Simulation summary

Br-covered Cu(111) at a coverage of 1.5 Br atoms/nm², starting from the clean surface, removal of one surface atom as CuBr(g), 0.66 nm² surface cell by RPBE//r²SCAN+rVV10 (remark: not checked against measurements; an upper bound) => removal energy (at the easiest site found, with any ligands taken from the surface) 3.00 eV
4H-SiC (P6$_3$mc, #186), W$_{i}$ by HSE06 (remark: a lower state may be missing; spin-orbit coupling matters here, and is left out; less sure for a partly filled d or f shell; a charge may not be stable; the host's gap may be too narrow; this method missed its lab check) => transition level above valence band (+4/+3) 0.17 eV, transition level below conduction band (+4/+3) 2.97 eV
aqueous [WO2(C6H5O3)(OH)(H2O)], distorted octahedral, singlet, ligand bound by 1 carbonyl O and 1 phenolic O; ligand, in any protonation state: maltolate by ωB97M-V/SMD//B3LYP-D4 with no outer waters => Wiberg bond order from W to the ligand's phenolic O 0.58, Wiberg bond order from W to the ligand's carbonyl O 0.31, lowest Wiberg bond order from W to oxo 1.64, highest Wiberg bond order from W to oxo 1.66, Wiberg bond order from W to hydroxide 0.80, Wiberg bond order from W to water 0.18
methylated a-SiO$_2$ (SiOCH model) with 2.8 Si-CH$_3$ and 1.4 OH per nm², reaction O-[C3H9Si]* + HfCl4 → O-HfCl3* + [C3H9Si]Cl at a full inhibitor layer of (dimethylamino)trimethylsilane (bound by SiMe3(NMe2) + H* → SiC3H9* + C2H7N; 0.7 per nm²), 1.45 nm² supercell by r²SCAN+rVV10 (remark: one patch of a glass that a learned potential made; the slab may have a lower form) => Bader charge of the reacting O atom at the transition state -1.59 e, Bader charge of the reacting Si atom at the transition state 2.89 e, Bader charge of the reacting Hf atom at the transition state 2.47 e, Bader charge of the reacting Cl atom at the transition state -0.67 e
low-density a-InGaZnO$_4$ model with ρ = 5.24 g·cm⁻³, O atom (bonded to 1 In, 1 Ga and 1 Zn; 3.20 Å from the defect) at an O vacancy (charge 0; the missing O was bonded to 1 Ga and 2 Zn; nearest metals Zn at 1.4 Å, Zn at 1.6 Å, Ga at 1.6 Å, Zn at 3.5 Å and Ga at 3.6 Å) by r2SCAN (remark: not checked against measurements; a learned potential made the glass; with the core hole its sign may differ) => initial-state O 1s binding-energy shift (relative to its element's mean in the defect-free film) -0.30 eV, initial-state O 1s binding-energy shift (relative to the same atom without the defect) -0.13 eV
m-HfO$_2$ (001) slab in vacuum (P21/c, 6 cation layers), 2 substitutional (NH)_O per 26 Å² of each surface by HSE06 on r²SCAN+rVV10 geometries (remark: not checked against measurements; sensitive to the arrangement of H) => magnitude of the difference between its faces' vacuum levels 0.00 eV, change in ionisation energy from the bare film (from the bulk band edge, mean of both faces) -2.04 eV
reaction RhCl(NH$_2$)(g) + e⁻ → RhCl⁺(g) + NH$_2$(g) + 2e⁻ by B2GP-PLYP-D3(BJ)//ωB97X-D3(BJ) (remark: not checked against measurements; a ground state's spin is unsure) => thermochemical threshold energy at 0 K 11.49 eV
otherwise H-passivated Ge(001)-2×1 surface, reaction Cl* + H* → HCl(g) (recombinative desorption) with one atom from each of two neighbouring top atoms that aren't dimerised (GeH-Cl and SnH-H), 2.56 nm² surface cell by rev-vdW-DF2//r²SCAN+rVV10 (remark: not checked against measurements) => reaction energy (to the separated products) 0.25 eV, reaction energy (to the adsorbed products, before desorption) 0.10 eV, desorption energy of the gaseous product 0.15 eV
rock-salt MgO, Ga$_{Mg}$, charge -1, atom: Ga with 6 O at 2.30 to 2.32 Å and 8 Mg at 2.96 to 2.97 Å, part of the defect by PBEsol ΔSCF on r²SCAN geometries (remark: such values missed their lab check, which had only other elements) => core-level Ga 2p binding-energy shift (relative to Ga on Mg's site at charge +1) -2.57 eV
Al(N(CH3)2) adsorbed on Al/Ni-terminated NiAl(110) precovered with 6.4 O per nm², surface cell area 0.94 nm² by r²SCAN+rVV10//rev-vdW-DF2 (remark: the same calculation in rev-vdW-DF2 missed its lab check on clean surfaces; the search may have missed a lower arrangement of the layer) => formation energy (against Al(s), CH4(g), NH3(g) and H2(g)) 0.05 eV, change in adsorption energy from the clean surface (positive if weaker) -0.70 eV
the reaction Pt(MeCp)(CH3)3* + H* → Pt(MeCp)(CH3)2* + CH4* on Si-terminated PtSi(011) (axes b < a < c) by optB88-vdW//rev-vdW-DF2 (remark: the same calculation in rev-vdW-DF2 missed its lab check) => activation barrier from the separately adsorbed reactants 1.01 eV
AlCl3 on AlN(0001) where there are three F to every four outermost Al atoms, coverage 1.00 per nm², reacted: split into AlCl2 (on Al and F) and Cl (on Al), 1 Al-Cl bond opened by RPBE-D3//r²SCAN+rVV10 (remark: not checked against measurements; the slab has an unscreened polarization field; counts from the monomer, though the vapour can be largely dimers; other products may be lower) => reactive adsorption energy from the gas (negative if exothermic) -3.31 eV